{"formula": "O vacancy in the vicinity of the a-Al2O3/a-ZrO2 interface", "case": "interface 1, depth 1.8 Å into a-ZrO2, 4 zirconium neighbors", "xc": "hybrid DFT (HSE06)", "remark": "one site in one model; the glass itself may hold the carrier; this method missed its lab check; includes rebonding", "vertical level above valence band of amorphous ZrO2 (charge 0 to +1) [eV]": 3.44, "relaxation energy after the vertical transition (charge 0 to +1) [eV]": 1.11, "mass-weighted displacement ΔQ between the charge states (+1/0) [amu^½ Å]": 4.7}